Simulation summary

Task: estimate the r²SCAN+U+rVV10 result for F19O5V6 (space group P1).
Answer: hole effective mass along [110] 7.0 m₀ and hole effective mass along [1−10] 14 m₀

Q: What does r2SCAN give for Li7Sn2 (space group Cmmm)?
A: The shear modulus is 26.3 GPa, the Young's modulus (Y) is 60.6 GPa, the Poisson ratio (ν) is 0.15, the calculated density is 2.98 g cm⁻³, the K is 28.8 GPa and the elastic anisotropy index Aᵁ is 1.3.
As measured, it has a density of 2.96 g/cm³ (orthorhombic, from lattice constants).

Q: What does r²SCAN+U give for BeO6Si2V (space group C2/c)?
A: The volume is 10 Å³ per atom.

Q: What does r²SCAN+rVV10 give for O9Se3W (space group Cc)?
A: The formation energy from the elements is -1.2 eV atom⁻¹.

Task: estimate the r2SCAN result for CsF6MgSc (space group Imma).
Answer: theoretical volume deformation potential of the minimum direct band gap -1.72 eV and K 50.3 GPa

Q: What does r²SCAN+rVV10 give for Cl6HgKPd (space group C2)?
A: The formation energy from the elements is -1.1 eV atom⁻¹.

Task: estimate the r²SCAN + spin-orbit coupling result for AgBiFr2 (space group Cmcm).
Answer: SOC-induced valence-band spin splitting 0.00 meV, linear-in-k valence-band spin-splitting parameter 0.00 eV Å, conduction-band spin splitting 0.00 meV and conduction-band spin-splitting coefficient α 0.00 eV Å

Task: estimate the r2SCAN result for As4SY5 (space group Immm).
Answer: ⟨q_Bader⟩(Y) 1.82 e, ⟨q_Bader⟩(As) -1.88 e and ⟨q_Bader⟩(S) -1.55 e

Q: What does r2SCAN give for Ag5O5Sb (space group C2/m)?
A: The electron effective mass along a direction 19° from [101] is 0.57 m₀, the electron effective mass along b is 0.59 m₀ and the electron effective mass along a direction 13° from [10−1] is 1.3 m₀.

Q: What does r²SCAN+rVV10 give for BaCaCuGa (space group R3m)?
A: The EFG V_zz (Ga) is 6.19 ×10²¹ V/m², the EFG asymmetry parameter η at the Ga site is 0.00, the absolute value of eQV_zz/h at the gallium nucleus is 25.6 MHz and the highest Ga NQR frequency is 12.8 MHz.

Q: What does r2SCAN give for Pd4Pt15Ru (space group P4/mmm)?
A: The magnitude of the Ru spin magnetic moment with spin-orbit coupling is 1.51 μB.

Q: What does r²SCAN+rVV10 give for Sr2CaGeN (space group P4/mmm)?
A: The hyperbolic bandwidth is 0.00 eV and the mean imaginary dielectric constant ε₂ due to interband transitions at wavelengths of 800 to 2500 nm is 9.6.

Task: estimate the r2SCAN result for Hf2Mn3Ni (space group R-3m).
Answer: unscreened Drude plasma frequency ħω_p 3.52 eV, minimum Drude plasma frequency over polarization directions 3.35 eV, lowest plasmon energy 18.44 eV, α_s (opaque sample) 42 %, daylight transmittance of a 10 nm film 19 % and hyperbolic bandwidth 0.00 eV

Task: estimate the HSE06 result for Mn5PdS8 (space group F-43m).
Answer: theoretical single-spin-channel band gap 1.77 eV

Q: What does r²SCAN+rVV10 give for C7H5BiMoO2 (space group C2/c)?
A: The formation energy from the elements is -0.2 eV atom⁻¹.

Q: What does r2SCAN give for CaAg2Ga3 (space group C2/m)?
A: The Ga–Ga nearest-neighbor distance is 2.59 Å, the nearest-neighbour bond length d(Ag–Ga) is 2.68 Å and the nearest-neighbour bond length d(Ca–Ga) is 3.07 Å.